Computed values

With HSE06 ΔSCF on r²SCAN+rVV10 geometries, we obtain for an F atom (bonded to Si of the surface; one of 2 alike) of reacted F2 (split into 2 × F (on Si)) on pristine β-Si3N4(0001) (adsorbed at an areal density of 0.67/nm²) (remark: its lab check passed, but had no case like this; the surface is metastable, as it has a lower form; other products may be lower) a F 1s BE (vs. E_vac of the adsorbate-free surface, one-point calibration to experiment) of 691.25 eV.

Calculations on MoF6/bixbyite-In2O3(111) (clean surface) (non-dissociative adsorption, θ = 0.56 nm⁻²) with RPBE-D3//r²SCAN+rVV10 (remark: not checked against measurements; partly dissociated, with a bond stretched by over 18%; at best metastable, as a reacted form is lower in r2SCAN+rVV10; a bond of the surface opens) yield an adsorption energy E_ads (negative = exothermic) of -1.17 eV.

Calculations on those unreacted C-H bonds that were held in place (15 per cell) around the step C-H* + HfCl4 → C-HfCl3* + HCl on diamond(111), with one H on each top C atom (0.9 nm² cell) with finite-field PBEsol (remark: not checked against measurements; each bond is taken as a local mode) yield a total IR int. of their str. modes (before step, out-of-plane E-field) of 191 km/mol.

With HSE06 on r²SCAN geometries, we obtain for an O atom (bonded to 1 In and 2 Ga; 3.57 Å from the defect) at an O vacancy (charge 0; the missing O was bonded to 1 In and 2 Ga; nearest metals Ga at 1.6 Å, Ga at 2.1 Å, In at 2.2 Å, Ga at 3.0 Å and Ga at 3.3 Å) in amorphous indium-gallium oxide (1:5 In:Ga) (remark: such values missed their lab check; a learned potential made the glass) an electric quadrupole coupling constant C_Q of the O-17 nucleus of 5.50 MHz.

With r²SCAN, we obtain for a Ga atom (bonded to 4 O; 3.23 Å from the defect) at an O vacancy holding one H (charge +1; as H on metal; the missing O was bonded to 3 Ga; nearest metals Ga at 1.6 Å, Ga at 2.7 Å, Ga at 3.2 Å, Ga at 3.4 Å and Zn at 3.4 Å) in amorphous gallium-zinc oxide (2:1 Ga:Zn) (remark: not checked against measurements; a learned potential made the glass; without the cell's charged background, about 0.2 eV higher per unit of positive charge; with the core hole its sign may differ) a ΔE_B(Ga 1s, initial state) with respect to the pristine-film Ga average of 0.14 eV and a Ga 1s BE shift (initial state only, same atom, defective minus pristine) of 0.10 eV.

Calculations on a surface Pt atom (bonded to 9 Pt, and to N of the adsorbate; 0.2 Å above the adsorbate-free surface's top heavy atom; one of 2 alike) beside the adsorbed product of the step SiMe3* → SiMe2* + Me* (earlier: SiMe3(NMe2) dissociates at its bond to NMe2) on uncovered (111) face of platinum (adsorbed at an areal density of 0.94/nm²) with PBEsol ΔSCF on r²SCAN+rVV10 geometries (remark: its lab check passed, but had no case like this; the program warned about the relaxation's electronic state; the product may have lower forms) yield a Pt 4f7/2 core-level binding energy relative to E_F (calibrated against one experimental peak) of 71.28 eV and a Pt 4f7/2 core-level shift with respect to the substrate line of 0.22 eV.

With r²SCAN, we obtain for an In atom (neighbours O at 2.04, 2.07, 2.13, 2.23, 2.33 and 2.59 Å; nearest metal Ga at 3.15 Å; 2.71 Å from the defect) at interstitial H (charge +1; as a hydroxyl; nearest metals Ga at 2.5 Å, Ga at 2.7 Å, Ga at 2.7 Å, In at 2.7 Å and Ga at 3.3 Å) in amorphous indium-gallium oxide (1:2 In:Ga) (remark: not checked against measurements; a learned potential made the glass; without the cell's charged background, about 0.2 eV higher per unit of positive charge; with the core hole its sign may differ) a ΔE_B(In 1s, initial state) with respect to the pristine-film In average of -0.03 eV and an In 1s BE shift (initial state only, same atom, defective minus pristine) of 0.19 eV.

Calculations on one N2 molecule in amorphous SiOₓ with x = 1.5 (modelled as Si44O66) with r²SCAN on r²SCAN+rVV10 geometries (remark: not checked against measurements; the glass is a bond-switching model; in some cells a lower site may be missing) yield a solution energy at the most stable site (relative to the free gas, negative if bound, median of 5 cells) of -0.06 eV.

Calculations on the reaction Al(CH3)2Cl* → Al(CH3)Cl* + CH3* on Al-terminated γ-TiAl(110) precovered with 8.8 Cl per nm² (1.37 nm² of surface per periodic cell) with harmonic transition-state theory on RPBE//rev-vdW-DF2 (remark: the surface itself rearranges; the layer rearranges into a lower form than its reference; an adsorbed state may be short-lived; the layer has a lower arrangement that the search missed; the barrier may be far too high, as the path may not begin at the reactant's lowest pose; the saddle has no imaginary mode on a rigid slab; counts from the reactant's rearranged layer; the top may be too high, as its layer is in a higher form than the reactant's; the search may have missed a lower arrangement of the layer; may include a further rebuilding of the surface; the layer is metastable; the saddle is mainly another motion than the bond's breaking; may be too fast, as any rise to the separated fragments isn't counted; the reactant is unbound in this method, so this means little) yield a log₁₀ of the forward rate constant k_f (s⁻¹) at 200 °C of -26.5, a log₁₀ of the forward rate constant k_f (s⁻¹) at 300 °C of -20.2 and a log₁₀ of the forward rate constant k_f (s⁻¹) at 400 °C of -15.8.

Calculations on the vapor-phase conversion of GeH4 and SiH2I2 into GeH3I and SiH3I by exchange of ligands with transition-state theory with Eckart tunneling on PW6B95-D3(BJ)//ωB97X-D3(BJ) (remark: not checked against measurements) yield a log10 of the bimolecular rate constant in cm³/(molecule·s) at 100 °C (high-pressure limit) of -36.2, a log10 of the bimolecular rate constant in cm³/(molecule·s) at 200 °C (high-pressure limit) of -31.2, a log10 of the bimolecular rate constant in cm³/(molecule·s) at 300 °C (high-pressure limit) of -27.9 and a log10 of the bimolecular rate constant in cm³/(molecule·s) at 400 °C (high-pressure limit) of -25.6.

With HSE, we obtain for indium substituting for aluminum near the interface of amorphous Al2O3 on amorphous InGaZnO4 (z = 4.5 Å into a-Al2O3 (z = 0 at interface 2), bonding neighbors: 5 O) (remark: one site in one model; shallow levels aren't counted) a charge state stable throughout the band gap of amorphous InGaZnO4 of 0.00 e.

With HISS, we obtain for the N(O) defect in ordered Hf0.5Zr0.5O2 (Pc, no. 7) (O site, CN = 2 Hf + 1 Zr, ⟨d⟩ = 2.11 Å, M = 1 μB (q = +2) and 0 μB (q = +1), metastable geometry for q = +1) (remark: such values missed their lab check) a Franck–Condon energy E_FC in final charge state +2, from the ground-state geometry of initial charge state +1 of 1.35 eV, a dimensionless Huang–Rhys coupling constant S for the defect relaxing in charge state +2 from its charge +1 geometry of 32, an effective phonon energy at charge +2, +2/+1 configuration coordinate of 38 meV, a Franck–Condon energy E_FC in final charge state +1, from the ground-state geometry of initial charge state +2 of 1.30 eV, a dimensionless Huang–Rhys coupling constant S for the defect relaxing in charge state +1 from its charge +2 geometry of 33 and an effective phonon energy at charge +1, +2/+1 configuration coordinate of 34 meV.

Calculations on the reaction Si-N + H2 → Si-H + H-N of one molecule with one Si-N bond in hydrogenated amorphous silicon carbonitride (SiCN:H) with 21% H (modelled as Si46N32C26H28) (at one 1.79 Å bond picked as typical, with the attacked Si bonded to 4 N, and the leaving N to 3 Si at angles of 115° and 124° to the bond) with r²SCAN on r²SCAN+rVV10 geometries (remark: the same calculation in r2SCAN+rVV10 missed its lab check on reaction energies; the glass is a bond-switching model; this glass's gap and easiest reactions may be those of defects) yield an overall reaction energy from the free gas molecule and guest-free glass to the product (negative if downhill) of 1.52 eV.

With RPBE, we obtain for Mo diffusion along the coincidence interface of Rh(111) with Al-terminated α-Al2O3(0001) (matched at 3:1 surface cells, rotated by 30°, Al2O3 strained by -2.2% and -2.2%) (remark: the same calculation in r2SCAN missed its lab check; an idealized interface; the cell's two interfaces act on each other across the thin layer) an energy of substitutional Mo relative to the lowest-energy Mo configuration there of 0.00 eV and an energy of the Mo_Rh–V_Rh pair relative to the most stable Mo state there of 0.68 eV.

Calculations on Re on Zn's site in zinc-blende ZnSe (F-43m) with HSE yield a luminescence band width at 300 K for capture of an electron by the defect with charge +2 of 0.27 eV.

Calculations on a wurtzite AlN(0001) capacitor with shorted IrAl(110) electrodes (8 cation planes thick, CsCl-type IrAl strained to fit the film, abrupt single-domain model, polarized from bottom to top, with one N vacancy in the outermost layer at the bottom interface, one per 83 Å², neutral cell, planes counted from the interface that the polarization points away from) with r²SCAN+rVV10 (remark: not checked against measurements; the electrode is strained by up to 5.8%; an electrode reconstructed) yield an out-of-plane polar shift between the cation and anion sublattices at cation layer 7 of 0.59 angstrom and an out-of-plane polar shift between the cation and anion sublattices at cation layer 8 of 0.62 angstrom.

With r²SCAN+rVV10, we obtain for the band of the in-plane vibration of H bonded to three Mo (mixed with the up-and-down vibration of H bonded to three Mo; the higher in wavenumber of 2 such; one mode per cell) at the reacting site after the step aniline → NHPh* + H* (aniline dissociates at a bond to H) on uncovered (110) face of molybdenum (cell covering 1.1 square nanometres) (remark: such values missed their lab check in r2SCAN+rVV10; the product may have lower forms) a ν̃_harm of 860 cm-1 and a harmonic wavenumber after deuteration (H → D) of 607 cm-1.

With TASK, we obtain for interstitial Cu near the interface of SiO2 on Si(001) (model 2) (2.7 Å into the Si from interface 1, bonded to 1 O + 6 Si at charge +1, bonded to 1 O + 1 Si at charge -1) (remark: one site in one model; a metastable level in HSE06) an ε(+1/0) − E_VBM, Si of 0.89 eV.

Calculations on an O atom (bonded to 2 In, 1 Ga and 1 Zn; 2.97 Å from the defect) at interstitial H (charge -1; as a hydroxyl; nearest metals Zn at 2.5 Å, In at 2.6 Å, In at 2.7 Å, In at 2.7 Å and In at 2.7 Å) in amorphous InGaZnO4 quenched at 3 K/ps with LAK on r²SCAN geometries (remark: such values missed their lab check; a learned potential made the glass; metals trap two of the electrons, and in HSE06 such forms are almost never as stable as charge +1; includes a lasting rearrangement of the glass) yield an electric quadrupole coupling constant C_Q of the O-17 nucleus of -2.47 MHz.

Calculations on gallium diffusion by exchange with a vacancy in NiSi2 (Fm-3m, no. 225) (substitutional on the Si site, paired with V_Si) with r²SCAN (remark: this method missed its lab check; an upper bound) yield an extrinsic diffusion activation energy (fixed vacancy concentration) of 1.44 eV.

With harmonic transition-state theory on rev-vdW-DF2, we obtain for the CH3CH(CH3)OH* → CH3CH(CH3)O* + H* step on ruthenium(0001) carrying 3.1 preadsorbed N,N'-dimethylacetamidinate (Me-amd) ligands per nm² (1.59 nm² cell, Me-amd: N,N'-dimethylacetamidinate) (remark: this method missed its lab check on clean surfaces' barriers; may be too fast, as any rise to the separated fragments isn't counted) a log₁₀ of the forward rate constant k_f (s⁻¹) at 200 °C of 5.6, a log₁₀ of the forward rate constant k_f (s⁻¹) at 300 °C of 6.6, a log₁₀ of the forward rate constant k_f (s⁻¹) at 400 °C of 7.3 and a log10(reaction probability per collision from the gas) at 300 °C, site blocking by the layer ignored of -6.2.

Calculations on the band of the Mo-Cl stretch of Cl bonded to Mo (one mode per cell) at the reacting site after the step MoO2Cl2 → MoO2Cl* + Cl* on Ge(100)-p(2×2) (clean, buckled dimers) (cell covering 1.3 square nanometres) with r²SCAN+rVV10 (remark: the product may have lower forms) yield a ν̃_harm of 408 cm-1.

Calculations on Sc-segregated Mo(110)/Ru(0001) coincidence interface (interfacial solute density of one atom per 1.05 nm², 15:16 surface cells in coincidence at 24.7°, ruthenium layer strained by 3% and 0.9%) with r²SCAN (remark: this method missed its lab check; an idealized interface, with no sites tried inside the Ru) yield a solute-induced change in the work of separation per solute atom in the Rice-Wang model, solute on the Ru side after fracture (negative = embrittling) of -0.91 eV and a W_sep(segregated) − W_sep(clean), solute on the Ru free surface of -0.14 J m-2.

With HSE, we obtain for a nearest-neighbor Ca(Ga)–Zn(Ga) pair in β-Ga2O3 (charge -1, spin 1/2, on the Ga site with 4 O at a mean 1.84 Å and the Ga site with 6 O at a mean 2.00 Å, about C1 symmetry, nucleus: Ga with 4 O at 1.83 to 1.87 Å, 3.38 Å from the atom with the most spin) (remark: the isotropic part lacks core polarization) a smallest-magnitude principal value of the ⁶⁹Ga hyperfine tensor of -15.6 MHz, a gallium-69 hyperfine parameter along the principal axis of second-strongest coupling of -16.7 MHz and a gallium-69 hyperfine parameter along the principal axis of strongest coupling of -17.0 MHz.